First-principles data

[r2SCAN+rVV10] polar orthorhombic (Pca21) ZrO2 with Y on 12.5% of the cation sites and compensating vacancies on 3.12% of the O sites, clamped to the polar phase's (001) plane at +2% biaxial strain, in its own lowest orientation, one quasi-random Zr28Y4O62 cell: mean Bader charge of Y = 2.26 e, mean Bader charge of Zr = 2.68 e, mean Bader charge of O = -1.35 e
[r2SCAN+rVV10] HfO₂ (polar orthorhombic Pca2₁) doped with Y on 12.5% of the cation sublattice and charge-balanced by vacancies on 3.12% of O sites, (001) film, εxx = εyy = +2%, single SQS cell (Hf₂₈Y₄O₆₂): mean Bader charge of Y = 2.25 e, mean Bader charge of Hf = 2.73 e, mean Bader charge of O = -1.38 e
[r2SCAN+rVV10] Pbcn-phase HfO₂ with Y and V substituting 9.38% and 9.38% of the cations, respectively, σ = 0, single SQS configuration, Hf₂₆Y₃V₃O₆₄: mean Bader charge of Y = 2.26 e, mean Bader charge of Hf = 2.73 e, mean Bader charge of V = 2.39 e, mean Bader charge of O = -1.33 e